First-principles data

Mg2Y4Ni2CuAg (space group Amm2)
functional: GGA-PBEsol
average distance d_avg from Cu to the 9 nearest atoms: 2.929 Å